Within r2SCAN molecular dynamics, one impact of a neutral 8 eV He atom on bare W(100) (incident along the normal, on a line that passes 0.70 Å from W at the top and 1.57 Å from W 1.5 Å below the top, slab at 0 K, depths below the host's highest atom, negative above it) (remark: one trajectory, not a mean) is found to have a depth of the projectile at t = 19.9 fs of -1.16 Å, a depth of the projectile at t = 23.6 fs of -1.40 Å, a depth of the projectile at t = 30.6 fs of -1.96 Å, a depth of the projectile at t = 37.5 fs of -2.58 Å, a depth of the projectile at t = 44.3 fs of -3.22 Å and a depth of the projectile at t = 51.1 fs of -3.86 Å.

One impact of a neutral 14 eV Ar atom on graphite(0001) (incident at 45° from the normal, on a line that passes 1.42 Å from C at the top and 0.43 Å from C at the top, slab at 0 K, depths below the host's highest atom, negative above it) was studied in r2SCAN molecular dynamics (remark: one trajectory, not a mean), where its depth of the projectile at t = 1.3 fs equals -3.27 Å, its depth of the projectile at t = 9.2 fs equals -2.81 Å, its depth of the projectile at t = 17.2 fs equals -2.36 Å, its depth of the projectile at t = 25.7 fs equals -1.95 Å, its depth of the projectile at t = 31.5 fs equals -1.76 Å and its depth of the projectile at t = 35.7 fs equals -1.67 Å.

Within r2SCAN molecular dynamics, one impact of a neutral 50 eV Ar atom on bare Si(100), with buckled dimers (p(2×2)) (incident at 75° from the normal, on a line that passes 1.56 Å from Si at the top and 1.55 Å from Si 0.7 Å below the top, slab at 0 K, depths below the host's highest atom, negative above it) (remark: one trajectory, not a mean) is found to have a depth of the projectile at t = 132.9 fs of -3.22 Å.

Within r2SCAN molecular dynamics, one impact of a neutral 14.3 eV Xe atom on bare Pt(111) surface (incident angle 45° (0° = normal), undeflected path 1.34 Å from one Pt and 1.03 Å from a second, both in the top layer, sample at 0 K, depths referenced to the topmost host atom, negative outward) (remark: one trajectory, not a mean) is found to have a depth of the projectile at t = 89.4 fs of -1.65 Å, a depth of the projectile at t = 97 fs of -1.55 Å, a depth of the projectile at t = 131.4 fs of -1.72 Å, a depth of the projectile at t = 173.1 fs of -2.54 Å, a depth of the projectile at t = 213 fs of -3.45 Å and a depth of the projectile at t = 253.1 fs of -4.36 Å.